{"compound": "N-for-O substitution in amorphous In-Zn oxide with 2 In to every 1 Zn", "system": "parent site O, CN = 3: Zn 1.90 Å, In 2.05 Å, In 2.08 Å, Fermi level: CBM, references: ½N2, ½O2", "method": "HISS", "remark": "a learned potential made the glass; not checked against measurements, and a related check on crystals missed; one site in one model", "defect formation energy E^f[X^q] for q = +1 [eV]": 5.23}
{"compound": "CH2C(CH2)NH adsorbate on a Ni/Si-terminated NiSi(010) slab (bulk axes b < a < c)", "method": "optB88-vdW//rev-vdW-DF2", "remark": "the same calculation in rev-vdW-DF2 missed its lab check", "formation energy relative to CH4(g), NH3(g) and H2(g) [eV]": 1.65}
{"compound": "CH3CH2CH2CH2 on Co/Si-terminated CoSi(100)", "method": "optB88-vdW//rev-vdW-DF2", "remark": "the same calculation in rev-vdW-DF2 missed its lab check", "ΔE_f [CH4(g)/H2(g) reference] [eV]": 1.67}
{"compound": "O vacancy in amorphous In–Ga–Zn–O with a cation ratio In:Ga:Zn of 2:3:1", "system": "mean over sites, E_F = E_c, versus ½O2", "method": "HSE06 (relaxed in HSE06)", "remark": "a learned potential made the glass; not checked against measurements; some of its traps are shallow in r2SCAN, and may ionise in a larger cell", "defect formation energy E^f[X^q] for q = 0 [eV]": 3.46}
{"compound": "CH2C(C)O on Mo(321)", "method": "RPBE//rev-vdW-DF2", "remark": "the same calculation in rev-vdW-DF2 missed its lab check", "formation energy relative to CH4(g), H2O(g) and H2(g) [eV]": 3.12}
{"compound": "single F-for-O substitution in an amorphous oxide with cation composition In:Ga:Zn = 1:4:1", "system": "on a threefold O site with Ga (1.81, 1.87 Å) and Zn (1.94 Å) neighbors in the defect-free host, Fermi energy at the conduction band edge, with respect to ½F2 and ½O2", "method": "HISS", "remark": "a learned potential made the glass; not checked against measurements; one site in one model", "defect formation energy E^f[X^q] for q = +1 [eV]": 0.42, "defect formation energy E^f[X^q] for q = -1 [eV]": 0.67}
{"compound": "near-interface hydrogen interstitial in SiO2/4H-SiC(1-100)", "system": "2.0 Å into the 4H-SiC from interface 1, bonded to 1 C + 1 Si at charge +1, bonded to 1 C at charge -1, Fermi level at the VBM of 4H-SiC, against H2 molecules", "method": "DFT-r2SCAN", "remark": "one site in one model; not checked against measurements", "E^f (q = +1) [eV]": 0.70, "E^f (q = 0) [eV]": 2.12, "E^f (q = -1) [eV]": 3.30}
{"compound": "CH3C on tetragonal WSi2(112) with Si termination", "method": "optB88-vdW//rev-vdW-DF2", "remark": "the same calculation in rev-vdW-DF2 missed its lab check", "ΔE_f [CH4(g)/H2(g) reference] [eV]": 1.32}
{"compound": "Ta(N(CH3)2)4N adsorbed on N-terminated ε-TaN(10-11)", "method": "r2SCAN+rVV10//rev-vdW-DF2", "remark": "the same calculation in rev-vdW-DF2 missed its lab check; some starts fell apart, so it may be short-lived", "formation energy (reference phases: Ta(s), CH4(g), NH3(g), H2(g)) [eV]": 2.49}
{"compound": "single N-for-O substitution in an amorphous oxide with cation composition In:Ga:Zn = 2:1:3", "system": "O site, original bond lengths Ga–O 1.86 Å, Zn–O 1.99 and 2.07 Å, In–O 2.24 Å, E_F at the CBM, referenced to ½N2 and ½O2", "method": "DFT-r2SCAN", "remark": "a learned potential made the glass; not checked against measurements, and a related check on crystals missed; one site in one model", "defect formation energy E^f[X^q] for q = +1 [eV]": 5.62, "defect formation energy E^f[X^q] for q = -1 [eV]": 3.54}
{"compound": "Al(acac) adsorbed on Al/Ni-terminated NiAl(110)", "system": "acac: acetylacetonate", "method": "optB88-vdW//rev-vdW-DF2", "remark": "the same calculation in rev-vdW-DF2 missed its lab check", "formation energy (reference phases: Al(s), CH4(g), H2O(g), H2(g)) [eV]": 2.39}
{"compound": "SiH2OCH3 adsorbed on Si-terminated ZrSi2(021) (axes c < a < b)", "method": "optB88-vdW//rev-vdW-DF2", "remark": "the same calculation in rev-vdW-DF2 missed its lab check", "E_f (vs. CH4(g), H2O(g), SiH4(g), H2(g)) [eV]": -1.00}
{"compound": "H adatom on Ru(0001) precovered with 5.9 N atoms per nm²", "system": "slab area 1.02 × 10⁻¹⁴ cm² per cell", "method": "optB88-vdW//rev-vdW-DF2", "remark": "the same calculation in rev-vdW-DF2 missed its lab check on clean surfaces", "formation energy relative to H2(g) [eV]": -0.36, "shift in adsorption energy vs. the clean surface (positive if weaker) [eV]": 0.19}
{"compound": "an interstitial O2 molecule in amorphous In-Zn oxide (In:Zn = 5:1)", "system": "at a site beside a void where it rests at charge 0 as a triplet O2 molecule, with O bonded to no metal, and O bonded to no metal, Fermi level at the conduction band minimum, against O2 gas", "method": "HISS", "remark": "a learned potential made the glass; not checked against measurements, and a related check on crystals missed; without dispersion; one site in one model; includes a lasting rearrangement of the glass", "defect formation energy E^f[X^q] for q = -1 [eV]": 0.17}
{"compound": "Al(CH3) on Pt(111)", "method": "rev-vdW-DF2", "remark": "this method missed its lab check", "formation energy referenced to solid Al and gas-phase CH4 and H2 [eV]": -2.00}
{"compound": "N_O defect in amorphous InGaZnO4", "system": "O site whose first shell was Ga (1.88, 1.96 Å), Zn (2.08 Å) and In (2.28 Å), electron chemical potential at the CBM, atomic chemical potentials set by ½N2 and ½O2", "method": "DD-PBE0", "remark": "a learned potential made the glass; not checked against measurements, and a related check on crystals missed; a single hole may be bound too weakly; one site in one model", "defect formation energy E^f[X^q] for q = 0 [eV]": 4.90}
{"compound": "N-for-O substitution in amorphous In-Zn oxide with 1 In to every 3 Zn", "system": "O site with Zn–O = 2.02 Å and In–O = 2.11, 2.11, 2.45 Å before defect formation, E_F = E_CBM, chemical potentials from ½N2 and ½O2", "method": "HISS", "remark": "a learned potential made the glass; not checked against measurements, and a related check on crystals missed; a single hole may be bound too weakly; one site in one model", "defect formation energy E^f[X^q] for q = 0 [eV]": 4.71}
{"compound": "Rh(CH2CHCH2)(CO) on Rh(211)", "method": "r2SCAN+rVV10//rev-vdW-DF2", "remark": "the same calculation in rev-vdW-DF2 missed its lab check; the slab's lower magnetic state isn't used", "formation energy (reference phases: Rh(s), CH4(g), H2O(g), H2(g)) [eV]": 2.58}
{"compound": "CH3CC surface species on ScSi(010) with Sc and Si in the topmost layer (axis lengths c < a < b)", "method": "optB88-vdW//rev-vdW-DF2", "remark": "the same calculation in rev-vdW-DF2 missed its lab check", "ΔE_f [CH4(g)/H2(g) reference] [eV]": 3.34}
{"compound": "CH2CCH on W(110)", "method": "optB88-vdW//rev-vdW-DF2", "remark": "the same calculation in rev-vdW-DF2 missed its lab check", "ΔE_f [CH4(g)/H2(g) reference] [eV]": 1.37}
{"compound": "TiHBr3 adsorbate on Al3Ti(110), Al-terminated", "method": "RPBE//rev-vdW-DF2", "remark": "the same calculation in rev-vdW-DF2 missed its lab check", "formation energy referenced to solid Ti and gas-phase HBr and H2 [eV]": -4.85}
{"compound": "CHCCHCHC on Ir(111)", "method": "RPBE//rev-vdW-DF2", "remark": "the same calculation in rev-vdW-DF2 missed its lab check", "ΔE_f [CH4(g)/H2(g) reference] [eV]": 6.29}
{"compound": "interstitial Cl in amorphous In-Ga-Zn oxide (In:Ga:Zn = 1:3:6)", "system": "at a site where it rests at charge -1 as a chloride ion, with Cl bonded to Zn at 2.36 Å, Zn at 2.51 Å, Fermi level at the conduction band minimum, against ½Cl2", "method": "DD-PBE0", "remark": "a learned potential made the glass; not checked against measurements; one site in one model", "defect formation energy E^f[X^q] for q = -1 [eV]": -1.97}
{"compound": "CHCHCHC on Cu(111)", "method": "rev-vdW-DF2", "remark": "this method missed its lab check", "ΔE_f [CH4(g)/H2(g) reference] [eV]": 6.36}